First-principles data

NpAl2 (Fd-3m) by r2SCAN => mean atomic volume 20.2 A^3/atom
Ba5In5O12 (P-1) by r2SCAN => mean atomic volume 17.0 A^3/atom
Zr0.25Hf0.75Ge2 (Cmcm), random alloy by r2SCAN => mean atomic volume 17.9 A^3/atom
Zn0.75Cr0.25O (P63/mmc), random alloy by r2SCAN => mean atomic volume 11.4 A^3/atom